Compound & Symmetry & Method & Result \\
\hline
AlO & P2$_{1}$/m & the learned potential PET-MAD, at its own relaxed structure and not DFT's & volume in a learned potential, at its own relaxed structure 12.29 Å³ per atom; formation energy in a learned potential, at its own relaxed structures -2.580 eV per atom; energy above rivals in a learned potential, at its own relaxed structures 173 meV per atom \\
Mn$_{4}$CoSiB$_{2}$ & C2/m & DFT-r2SCAN & formation energy -0.3 eV per atom \\